First-principles data

| compound | space group | theory | remark | result |
|---|---|---|---|---|
| Mg2Si2AsP3 | C2 | DFT-LDA | doubtful: it includes the strain energy of another functional's geometry | enthalpy of mixing ΔH_mix from the I-42d end members MgSiP2 and MgSiAs2 2.116 meV atom⁻¹ |
| Al5TiY4 | P4/mmm | r2SCAN meta-GGA | - | cell volume per atom 22 Å^3/atom |
| AlInBaGe2 | P3m1 | rMS-RPBEl | - | cell volume per atom 27 Å^3/atom |
| SrCdIn2Ge | I4mm | DFT (PBEsol) | - | lowest optical phonon frequency at Γ (imaginary shown as negative) 27.41 1/cm |